Computed values

compound; symmetry; system; theory; remark; result
WO3; No. 113; In_W defect, substituted fraction x = 1/8; PBEsol; doubtful: the cell isn't fully relaxed; "net μ_spin per cell 2.991 μ_B; largest single-site spin moment (m_max) 0.710 μ_B"
CaO; -; Sc_Ca defect, substituted fraction x = 1/16; DD-r2SCANH; doubtful; "net μ_spin per cell 0.250 μ_B; largest single-site spin moment (m_max) 0.105 μ_B"
Ta2NbSbO10; No. 8; N_O defect (site 2 of 8), dopant: N, 10%; r²SCAN; -; net μ_spin per cell 1 μ_B
K2NiF4-type Ba2ZrO4; -; Na_Ba defect, substituted fraction x = 1/10; HSE06; doubtful; net μ_spin per cell 1 μ_B